Calculated properties

TiCo$_{4}$Au in F-43m, $\mathrm{Pt_{Au}}$ center, on 1 of 4 sublattice sites
functional: MS0
remark: doubtful: it includes the strain energy of another functional's geometry
substitution energy: -0.56 eV

Cs$_{2}$CaF$_{4}$ in I4/mmm, $\mathrm{Rb_{Cs}}$ center, on 1 of 10 sublattice sites
functional: PET-OMAD-S (machine-learned potential)
substitution energy: 0.13 eV

Ir$_{2}$PtNiAl$_{4}$ in P4mm, $\mathrm{Zn_{Ir}}$ center (8-fold site), on 1 of 8 sublattice sites
functional: DFT (LDA)
remark: doubtful: it includes the strain energy of another functional's geometry
substitution energy: 2.10 eV

NiCl2 in P63mc, S substituting for Cl (site 2 of 2), 1 in 16
functional: rVV10
substitution energy: 1.45 eV